{"compound": "Zr6CoSn2", "space_group": "P-62m", "method": "r²SCAN", "density of states within about 0.4 eV of the Fermi level [states/eV per atom]": 0.969}
{"compound": "Sc2BiS", "space_group": "R-3m", "system": "As substituting for Bi, 1 in 7", "method": "r²SCAN", "density of states within about 0.4 eV of the Fermi level [states/eV per atom]": 0.459}
{"compound": "La2PtPd3Al4", "space_group": "P-4m2", "method": "r²SCAN-L", "density of states within about 0.4 eV of the Fermi level [states/eV per atom]": 0.725}
{"compound": "A15 V3Ir", "space_group": "Pm-3n", "system": "Rh substituting for Ir, 1 in 8", "method": "r²SCAN+rVV10", "density of states within about 0.4 eV of the Fermi level [states/eV per atom]": 0.736}